Calculated properties

At the GGA-PBEsol level, aluminum-doped tetragonal ZrO2 (P42/nmc), 6.25% of cation sites, with O vacancies on 1.56% (compensating) plus 3.12% (uncompensated) of O sites (fully relaxed, single Zr30Al2O61 SQS) (remark: not checked against measurements) shows a shortest lattice parameter of the pseudocubic cell of 5.043 Å, an intermediate pseudocubic lattice parameter of 5.044 Å and a max(apc, bpc, cpc) of 5.146 Å. According to r²SCAN+rVV10, monoclinic Hf0.75Zr0.25O2 (P21/c) with uncompensated O vacancies on 3.12% of O sites (fully relaxed, single Hf24Zr8O62 SQS) (remark: not checked against measurements) has a shortest lattice parameter of the pseudocubic cell of 5.091 Å, an intermediate pseudocubic lattice parameter of 5.199 Å and a max(apc, bpc, cpc) of 5.245 Å. According to LDA, monoclinic (P21/c) Hf0.5Zr0.5O2 with Al on 12.5% and Ti on 6.25% of cation sites and compensating vacancies on 3.12% of O sites (fully relaxed, single Hf13Zr13Al4Ti2O62 SQS) (remark: not checked against measurements) has a shortest lattice parameter of the pseudocubic cell of 5.024 Å, an intermediate pseudocubic lattice parameter of 5.065 Å and a max(apc, bpc, cpc) of 5.210 Å. According to r²SCAN, monoclinic HfO2, space group P21/c, doped with barium (3.12% of cation sites) and containing 1.56% compensating oxygen vacancies (fully relaxed, single Hf31BaO63 SQS) (remark: not checked against measurements) has a shortest lattice parameter of the pseudocubic cell of 5.116 Å, an intermediate pseudocubic lattice parameter of 5.212 Å and a max(apc, bpc, cpc) of 5.300 Å. At the r²SCAN+rVV10 level, non-ferroelectric orthorhombic HfO2 with Pbcn symmetry (0% biaxial strain relative to the polar phase's (001) plane, lowest-energy orientation for this phase) (remark: not checked against measurements) shows a shortest lattice parameter of the pseudocubic cell of 5.019 Å, an intermediate pseudocubic lattice parameter of 5.231 Å and a max(apc, bpc, cpc) of 5.617 Å. At the r²SCAN+rVV10 level, monoclinic Hf0.5Zr0.5O2, space group P21/c, doped with indium (12.5% of cation sites) and containing 3.12% compensating oxygen vacancies (fully relaxed, single Hf14Zr14In4O62 SQS) (remark: not checked against measurements) shows a shortest lattice parameter of the pseudocubic cell of 5.147 Å, an intermediate pseudocubic lattice parameter of 5.185 Å and a max(apc, bpc, cpc) of 5.308 Å. At the HSE level, P42/nmc Hf0.5Zr0.5O2 containing 6.25 cation% Ga, 6.25 cation% Sc and compensating vacancies on 3.12% of O sites (fully relaxed, single Hf14Zr14Ga2Sc2O62 SQS) (remark: not checked against measurements) shows a shortest lattice parameter of the pseudocubic cell of 5.068 Å, an intermediate pseudocubic lattice parameter of 5.086 Å and a max(apc, bpc, cpc) of 5.088 Å. According to r²SCAN, monoclinic HfO2, space group P21/c, doped with cobalt (6.25% of cation sites) and containing 3.12% compensating oxygen vacancies (fully relaxed, single Hf30Co2O62 SQS) (remark: not checked against measurements) has a shortest lattice parameter of the pseudocubic cell of 5.122 Å, an intermediate pseudocubic lattice parameter of 5.163 Å and a max(apc, bpc, cpc) of 5.293 Å. According to LDA, Ce-doped tetragonal Hf0.5Zr0.5O2 (P42/nmc) with 6.25% of the cation sites substituted (Hf15Zr15Ce2O64 SQS supercell, one configuration, matched to the polar phase's (111) plane at +1% biaxial strain, own lowest-energy orientation) (remark: not checked against measurements) has a shortest lattice parameter of the pseudocubic cell of 5.054 Å, an intermediate pseudocubic lattice parameter of 5.061 Å and a max(apc, bpc, cpc) of 5.156 Å. According to LDA, t-ZrO2 (space group P42/nmc) with 12.5% Ge placed in adjacent cation planes in turn, the planes perpendicular to c of the polar phase (Zr28Ge4O64 supercell, cell shape and volume relaxed to zero stress) (remark: not checked against measurements) has a shortest lattice parameter of the pseudocubic cell of 4.979 Å, an intermediate pseudocubic lattice parameter of 5.037 Å and a max(apc, bpc, cpc) of 5.100 Å. At the GGA-PBEsol level, monoclinic (P21/c) ZrO2 with La on 6.25% of the cation sites, Al on 6.25% of the cation sites and compensating vacancies on 3.12% of the O sites (stress-free, one quasi-random Zr28La2Al2O62 cell) (remark: not checked against measurements) shows a shortest lattice parameter of the pseudocubic cell of 5.155 Å, an intermediate pseudocubic lattice parameter of 5.212 Å and a max(apc, bpc, cpc) of 5.271 Å. At the r²SCAN level, Ce-doped polar orthorhombic ZrO2 (Pca2₁) with Ce on 6.25% of cation sites (Zr30Ce2O64 SQS supercell, one configuration, matched to the polar phase's (001) plane at -1% biaxial strain, own lowest-energy orientation) (remark: not checked against measurements) shows a shortest lattice parameter of the pseudocubic cell of 5.047 Å, an intermediate pseudocubic lattice parameter of 5.158 Å and a max(apc, bpc, cpc) of 5.252 Å.